Computed values

crystal; case; theory; remark; log10 of the zero-point-corrected reverse rate per second (at 125 °C); log10 of the zero-point-corrected reverse rate per second (at 400 °C)
an As dangling bond (backed by one As, one Ga and one In) near the interface of Al2O3 on As-terminated In0.5Ga0.5As(001); 1.3 Å into the In0.5Ga0.5As from interface 1, the upper As-terminated (001) face of In0.5Ga0.5As against Al2O3, total charge 0, reaction: As-H → bare As + H on a nearby anion; HISS + transition-state theory with a kT/h prefactor; "one path at one site in one model; the products have a lower arrangement; not checked against measurements"; 9.4; 11.1